a parallel bilayer of WSe2 in AbA BcB stacking, under a vertical pressure of 4 GPa, sites lettered from the bottom, anions in capitals
functional: HSE06 on r2SCAN+rVV10 geometries
remark: not checked against measurements
Γ-point valence band edge referenced to the upper vacuum level: -5.186 eV
layer 1 contribution to the VBM (layers counted from the bottom): 46 %
layer 2 contribution to the VBM (layers counted from the bottom): 54 %
CBM at K vs. vacuum (top surface): -3.607 eV
contribution of layer 1 from the bottom to the conduction band minimum: 100 %
contribution of layer 2 from the bottom to the conduction band minimum: 0.00 %

parallel bilayer of HfS2 on H-MoTe2 in AbA BcA stacking, atomic planes listed from the bottom, A/B/C for anions, layers strained to share one in-plane unit cell
functional: optB86b-vdW
remark: not checked against measurements; rough, as the gap is nearly or fully closed
vacuum-aligned VBM (upper-side vacuum): -5.399 eV
CB edge position vs. top vacuum level: -5.389 eV

0°-aligned MoSe2/MoSe2 bilayer (bottom layer AbA, top layer BcB), -2% equibiaxial strain, bottom-up stacking notation, uppercase anions
functional: r2SCAN+rVV10
remark: not checked against measurements
energy of the valence band top at K measured from the vacuum level above: -5.489 eV
layer 1 contribution to the VBM (layers counted from the bottom): 0.00 %
layer 2 contribution to the VBM (layers counted from the bottom): 100 %
conduction band minimum at 0.55 of the way along Γ–K relative to the top vacuum level: -4.031 eV
contribution of layer 1 from the bottom to the conduction band minimum: 57 %
contribution of layer 2 from the bottom to the conduction band minimum: 43 %

MoS2 (4 ML, layer sequence AbA BcB CbC AcA), atomic planes listed from the bottom, A/B/C for anions and a/b/c for cations
functional: rev-vdW-DF2
remark: not checked against measurements
vacuum-aligned VBM (upper-side vacuum): -5.506 eV
CB edge position vs. top vacuum level: -4.519 eV

a parallel bilayer of WS2 in AbA BcB stacking, at -1% biaxial strain, sites lettered from the bottom, anions in capitals
functional: optB86b-vdW
remark: not checked against measurements
vacuum-aligned VBM (upper-side vacuum): -5.630 eV
CB edge position vs. top vacuum level: -4.123 eV

a 4-layer stack of MoSi2N4 in AbBcBbA BcCaCcB CaAbAaC AbBcBbA stacking, sites lettered from the bottom, anions in capitals
functional: rev-vdW-DF2
remark: not checked against measurements
vacuum-aligned VBM (upper-side vacuum): -5.156 eV
CB edge position vs. top vacuum level: -3.831 eV

a bilayer of WSSe (S-W-Se from the bottom) on MoSSe (S-Mo-Se from the bottom) in AbA CaC stacking, sites lettered from the bottom, anions in capitals, strained to a common lattice
functional: HSE06 on r2SCAN+rVV10 geometries
remark: not checked against measurements
Γ-point valence band edge referenced to the upper vacuum level: -4.806 eV
layer 1 contribution to the VBM (layers counted from the bottom): 79 %
layer 2 contribution to the VBM (layers counted from the bottom): 21 %
CBM at K vs. vacuum (top surface): -3.257 eV
contribution of layer 1 from the bottom to the conduction band minimum: 0.00 %
contribution of layer 2 from the bottom to the conduction band minimum: 100 %

antiparallel bilayer ZrSe2 with AbC AcB stacking, atomic planes listed from the bottom, A/B/C for anions and a/b/c for cations
functional: optB86b-vdW
remark: not checked against measurements
vacuum-aligned VBM (upper-side vacuum): -5.612 eV
CB edge position vs. top vacuum level: -5.302 eV